Simulation summary

Formula & Case & Theory & Remark & Result \\
\hline
pristine RuAl (110) facet & Al atom (bonded to C and 2 Cl, and to 2 Ru and Al of the surface) of intact adsorbed AlMeCl2, adsorbed at a surface density of 1.00 × 10¹⁴ per cm² & RPBE ΔSCF on r2SCAN+rVV10 geometries & its lab check passed, but had no case like this; at best metastable, as a reacted form is lower & E$_B$(Al 2p3/2) − E$_B$(substrate Al 2p3/2) 1.51 eV \\
pristine α-Al$_2$O$_3$(0001) & surface Al atom (bonded to 3 O, and to O of the adsorbate; 0.4 Å above the adsorbate-free surface's top heavy atom) beside intact adsorbed AlMe2(OiPr), adsorbed at a surface density of 0.73 × 10¹⁴ per cm² & r2SCAN ΔSCF on r2SCAN+rVV10 geometries & its lab check passed, but had no case like this; at best metastable, as a reacted form is lower & E$_B$(Al 2p3/2) − E$_B$(substrate Al 2p3/2) 0.19 eV; ΔBE_initial(Al 2p3/2) vs. substrate peak -0.15 eV; Al 2p3/2 core-level shift from the substrate line (final-state part only) 0.34 eV \\
bare NiAl(110) & surface Al atom (bonded to 6 Ni and 2 Al, and to Cl of the adsorbate; 0.2 Å above the adsorbate-free surface's top heavy atom; one of 4 alike) beside intact adsorbed WCl5, coverage 1.08 per nm² & PBEsol ΔSCF on r2SCAN+rVV10 geometries & its lab check passed, but had no case like this & E$_B$(Al 2p3/2) − E$_B$(substrate Al 2p3/2) 0.25 eV \\
pristine AlN (10$\bar{1}$0) facet & surface Al atom (bonded to 3 N, and to Cl of the adsorbate; 0.1 Å below the adsorbate-free surface's top heavy atom) beside reacted SiH2Cl2 (split into ClH2Si (on Al and N) and Cl (on Al)), adsorbed at a surface density of 1.08 × 10¹⁴ per cm² & PBEsol ΔSCF on r2SCAN+rVV10 geometries & its lab check passed, but had no case like this; other products may be lower & E$_B$(Al 2p3/2) − E$_B$(substrate Al 2p3/2) 0.45 eV \\
OH-terminated α-cristobalite SiO$_2$(101) bearing 4.9 single Si–OH groups per square nanometer & Al atom (bonded to 3 N, and to O of the surface) of intact adsorbed Al(NMe2)3, adsorbed at a surface density of 0.61 × 10¹⁴ per cm² & HSE06 ΔSCF on r2SCAN+rVV10 geometries & not checked against measurements; at best metastable, as a reacted form is lower & core-level Al 2p3/2 binding-energy shift (relative to Al bonded to 3 N in gaseous Al(NMe2)3) 0.45 eV \\